r2SCAN+rVV10 gives the reaction Ge-Ge + HCl → Ge-Cl + H-Ge of one molecule with one Ge-Ge bond in GeSe (amorphous) (at one 2.58 Å bond picked for a low transition state, with the attacked Ge bonded to 3 Se and 1 Ge, and the leaving Ge to 1 Se and 2 Ge at angles of 93° and 97° to the bond, with the molecule beside it, before it reacts) (remark: a learned potential made the glass) a distance from the attacked Ge to the leaving Ge of 2.61 Å, a distance from the attacked Ge to the molecule's Cl of 3.41 Å, a distance from the molecule's Cl to the transferred H of 1.40 Å and a distance from the leaving Ge to the transferred H of 4.18 Å.